Task: estimate the r²SCAN result for Zn2Al2S5 (P21).
Answer: V/N 20.8 Å3/atom